First-principles data

- Cs2CeZnO4 (I-4, tetragonal): r²SCAN Zn–O nearest-neighbor distance 1.97 angstrom, Ce–O nearest-neighbor distance 2.11 angstrom, Cs–O nearest-neighbor distance 3.06 angstrom
- Ba2AuF6 (Cmce, orthorhombic): r²SCAN dE_g/dP -1.3 meV/GPa, computed volumetric deformation potential of the energy gap 0.07 eV, computed rate of change of the minimum vertical gap with the natural logarithm of volume 1.02 eV, relative change in magnetic moment per unit volumetric strain, (dM/M)/(dV/V) 0.00, modulus of hydrostatic compression 49.7 GPa